vacancy-ordered double perovskite cesium titanium iodide, temperature: 600, doping: 21
functional: a constant relaxation time in r2SCAN with spin-orbit coupling
Seebeck coefficient with 10²¹ electrons per cm³ at 600 K from the bands alone: -163 μV/K
Seebeck coefficient with 10²¹ holes per cm³ at 600 K from the bands alone: 150 μV/K